rutile GeO2 (P42/mnm) with F on 3.12% of the O sites (2.2×10²¹ cm⁻³), periodic array of neutral dopants, at the undoped r2SCAN lattice, no spin-orbit coupling / LAK on r²SCAN geometries (remark: the same calculation in HSE06 missed its lab check) / theoretical change in the band gap (undoped host with as many electrons in jellium): 0.006 eV / rise of the absorption edge (undoped host with as many electrons in jellium): 1.858 eV / optical effective mass (undoped host with as many electrons in jellium): 0.551 m_e / unscreened plasma energy (undoped host with as many electrons in jellium): 2.37 eV
H_i near the interface of In0.5Ga0.5P grown pseudomorphically on GaAs(001), 0.4 Å into the GaAs from interface 1, bonded to 1 P at charge +1, bonded to 1 Ga at charge -1 / hybrid DFT (HSE06) (remark: one site in one model) / net spin moment (charge state 0): 1 μB / length of the H atom's shortest bond, to P (charge state 0): 1.470 Å / intrinsic atomic orbital (IAO) charge of the H atom (charge state 0): -0.03 e / largest Hirshfeld spin of one atom, on In (charge state 0): 0.27 μB
a shorted capacitor of tetragonal (P4mm) PbTiO3 (001) between O-ended IrO2(110) electrodes, 11 cation planes thick, ending in PbO, rutile IrO2 strained to fit the film, single domain / r²SCAN+rVV10 (remark: this method missed its lab check; an electrode reconstructed; an interface reacted; includes any change in the interface's bonding) / change in the electron barrier on polarization switching (pointing away from the electrode minus toward it): 0.38 eV / effective screening length: 0.020 Å
clean Ge(001)-2×1 at an in-plane strain of −3.0%, neutral N atom on Ge's site, 1.20 nm² cell / r²SCAN+rVV10 (remark: this method missed its lab check; may include the trapping of the dopant's carrier) / segregation energy from the ninth atomic layer to the top atomic layer (negative if favourable): -1.99 eV / segregation energy from the ninth atomic layer to the third atomic layer (between the dimer rows) (negative if favourable): 0.06 eV / segregation energy from the ninth atomic layer to the fourth atomic layer (between the dimer rows) (negative if favourable): 0.06 eV / segregation energy from the ninth atomic layer to the fourth atomic layer (under a dimer row) (negative if favourable): -0.90 eV / segregation energy from the ninth atomic layer to the sixth atomic layer (negative if favourable): -0.13 eV
Ti2CN [I4_1/amd], Cl_i migration, at rest Cl takes a site of C and pushes that atom out / PBEsol on rescaled r²SCAN geometries (remark: not checked against measurements; the lowest interstitial has a host atom off its site, which may take a high barrier to reach; in the undisturbed crystal it would dissolve less, bind to vacancies much more strongly and perhaps move faster; the small cell strains the interstitial, raising its energy; the small cell strains the saddle, raising its energy; a lower path may have been missed; reaching this path from the most stable site may cost more) / migration barrier for diffusion in three dimensions (without zero-point energy): 4.63 eV / migration barrier for diffusion in three dimensions (with zero-point energy from r2SCAN): 4.62 eV
vapor-phase ligand metathesis of SnH(CH3)3 with SiH4 giving SnH2(CH3)2 and SiH3CH3 / CCSD(T)//ωB97X-D3(BJ) (remark: not checked against measurements) / reaction enthalpy at 298 K: -10.3 kJ/mol
α-alumina [R-3c], Hf–Hf defect pair (Hf_Al–Hf_Al), charge +1, spin 1/2, about D3 symmetry / DD-PBE0 on HSE06 geometries / net spin on all the Al atoms: 0.02 electrons / net spin on all the Hf atoms: 0.68 electrons / net spin on all the O atoms: 0.30 electrons
aqueous cleavage of the Si-C bond of Si(OH)2F-CH2SiH3 (a cluster model of SiC or SiCO) by OH⁻ with N(CH3)4⁺, 3 further explicit waters, etchant at 1 mol/L, its parts already together, associative path / ωB97M-V/C-PCM//B3LYP-D4 (remark: this method missed its lab check; the change with temperature is unreliable) / log10 of the Eyring rate per bond in s⁻¹ (80 °C, 1 mol/L of preassociated etchant): -3.6
gaseous Co(C8H12)(C9H7) (C8H12 has SMILES CC1=C(C)C(C)=C1C, C9H7 has SMILES c1cc[c-]2cccc2c1), from the crystal with space group P21, 2 formula units per primitive cell / rev-vdW-DF2 / lowest harmonic wavenumber: 8 cm-1
the aqueous equilibrium [TaO(C6H4O2)(OH)2(H2O)]⁻ + C6H6O2 ⇌ [Ta(C6H4O2)2(OH)2]⁻ + 2 H2O, ligand, in any protonation state: catecholate / ωB97M-V/SMD//B3LYP-D4 with no outer waters (remark: not checked against measurements, and ωB97M-V/SMD's mean absolute error on binding constants is 9.3 log units) / log10 of the equilibrium constant at 25 °C: 7.5 / standard Gibbs energy of reaction at 25 °C: -42.9 kJ/mol
perovskite cell of 8 BaTiO3 units with co-substitution of 6 Ba by La and 6 Ti by Al, one quasi-random cell, stress-free, space group Ama2, pseudocubic axes a ≤ b ≤ c, single domain at 0 K and fixed strain / DFT (LDA) (remark: the same calculation in r2SCAN+rVV10 missed its lab check) / mean static permittivity: 32.9 / static permittivity along a: 37.7 / static permittivity along b: 30.5 / static permittivity along c: 30.5
a 6-layer stack of MoS2 in AbA BcB CaC AbA CaC AbA stacking, sites lettered from the bottom, anions in capitals / HSE06 on r²SCAN+rVV10 geometries (remark: not checked against measurements) / share of the valence band maximum on layer 6 from the bottom: 5 % / conduction band minimum relative to the vacuum above (at K): -4.367 eV / share of the conduction band minimum on layer 1 from the bottom: 100 % / share of the conduction band minimum on layer 2 from the bottom: 0.00 % / share of the conduction band minimum on layer 3 from the bottom: 0.00 % / share of the conduction band minimum on layer 4 from the bottom: 0.00 %
gaseous Ru(C4H6)(CO)2, name: (butadiene)dicarbonylruthenium / G0W0@ωB97X-D3(BJ)//ωB97X-D3(BJ) (remark: not checked against measurements) / binding energy of occupied level 1 (counted from the highest, with levels of like energy grouped): 8.2 eV / binding energy of occupied level 2 (counted from the highest, with levels of like energy grouped): 8.6 eV / binding energy of occupied level 3 (counted from the highest, with levels of like energy grouped): 8.8 eV / binding energy of occupied level 4 (counted from the highest, with levels of like energy grouped): 9.1 eV / binding energy of occupied level 5 (counted from the highest, with levels of like energy grouped): 10.3 eV / binding energy of occupied level 6 (counted from the highest, with levels of like energy grouped): 11.8 eV
a shorted capacitor of polar (Pca21) HfO2 (001) between W(110) electrodes, 8 cation planes thick, bcc W strained to fit the film, abrupt single-domain model, polarization counted from cubic fluorite, with 1/2 O removed for each outermost cation at its top interface, at the top electrode / PBEsol with a finer k-mesh on r²SCAN+rVV10 geometries (remark: the same calculation in r2SCAN+rVV10 missed its lab check; includes any change in the interface's bonding) / change in the electron barrier on polarization switching (pointing away from the electrode minus toward it): 0.32 eV
zirconium nitride [Fm-3m], Os diffusion via vacancies, on N's site, paired with a vacancy of N / optB86b-vdW on r²SCAN geometries (remark: the same calculation in r2SCAN missed its lab check) / activation energy of diffusion at a fixed vacancy concentration: 3.19 eV
hydroxylated monoclinic ZrO2 (-111) facet with 4.5 μ-OH groups per nm², C atom (bonded to 3 H and Ga; C-Ga 2.00 Å; one of 2 alike) of intact adsorbed GaMe3, coverage 0.75 per nm² / r²SCAN ΔSCF on r²SCAN+rVV10 geometries (remark: not checked against measurements; a bond of the surface opens) / core-level C 1s binding-energy shift (relative to C bonded to 3 H and Ga in gaseous GaMe3): -1.74 eV / initial-state part of the C 1s shift (relative to C bonded to 3 H and Ga in gaseous GaMe3): -0.38 eV / final-state (screening) part of the C 1s shift (relative to C bonded to 3 H and Ga in gaseous GaMe3): -1.36 eV
third intermediate in the aqueous cleavage of the Si-O bond of SiF3-OHf(OH)3 (a cluster model of a silicate of Hf) by HF, 3 further explicit waters, etchant at 1 mol/L, associative path; at this point: adduct / B3LYP-D4/C-PCM / Si-O distance (bond to the leaving group): 1.799 Å
magnesium oxide [Fm-3m], N–vacancy defect pair (N_O–V_Mg), charge -1, spin 1, about C2v symmetry, nucleus: O with 6 Mg at 2.10 to 2.11 Å, 5.93 Å from the atom with the most spin, mean of 2 alike / r²SCAN on HSE06 geometries / quadrupole coupling eQVzz/h of ¹⁷O: -0.16 MHz / net spin on the atom (in its Voronoi cell): 0.003 electrons
breaking of the Si-N bond by H2PO4⁻(aq) in SiN_x modeled as the cluster Si(NHSiH3)(NH2)2-NH2, 3 further explicit waters, etchant at 1 mol/L, associative path / ωB97M-V/SMD//B3LYP-D4 (remark: this method missed its lab check; the change with temperature is unreliable; ωB97M-V's Si-N barriers are far below those from measured etch rates) / Gibbs energy barrier at 80 °C (largest rise from the reactants or any minimum reached first): 40.0 kJ/mol / log10 of the Eyring rate per bond in s⁻¹ (80 °C, 1 mol/L of etchant): 6.9 / Gibbs energy barrier at 160 °C (largest rise from the reactants or any minimum reached first): 56.3 kJ/mol / log10 of the Eyring rate per bond in s⁻¹ (160 °C, 1 mol/L of etchant): 6.2
vapor-phase ligand metathesis of NbHF4 with SiH4 giving NbH2F3 and SiH3F / PW6B95-D3(BJ)//ωB97X-D3(BJ) (remark: not checked against measurements) / activation enthalpy at 298 K (from separated reactants, singlet path): 68.1 kJ/mol
layered hexagonal (held flat) ZnO with Na on 4.17% of the cation sites and Y on 4.17% of the cation sites, stress-free, one quasi-random Zn44Na2Y2O48 cell / DFT (LDA) (remark: not checked against measurements) / energy relative to the wurtzite phase: 97.7 meV per formula unit
fivefold site of ScF3(100), ligand transfer F* + SiBr4 → Br* + SiFBr3, which hands Br to a top Sc atom (originally bonded to 5 F), 1.62 nm² cell / ωB97M-V//r²SCAN+rVV10 (remark: not checked against measurements) / adsorption energy before reaction (negative if bound): -0.76 eV / reaction energy (from the separated reactants to the separated products): -0.62 eV / reaction energy (from the separated reactants to the adsorbed products, before desorption): -1.02 eV / desorption energy of the gaseous product: 0.40 eV
gaseous SnEtCl, name: chloro(ethyl)tin / binary-encounter-Bethe (BEB) theory on G0W0 levels//ωB97X-D3(BJ) (remark: this method missed its lab check) / peak total electron-impact ionization cross section: 14.4 Å²
clean Si(001)-(2×1) surface, band of the Sn-H stretch of SnH bonded to three Si (one mode per cell) at the reacting site after the step AsH3(g) → AsH2* + H* (at the two atoms of one dimer (bare Si and bare Sn)), 2.4 nm² cell / DFT-PBEsol (remark: not checked against measurements; the product may have lower forms) / infrared intensity (per cell, field normal to the surface): 28 km/mol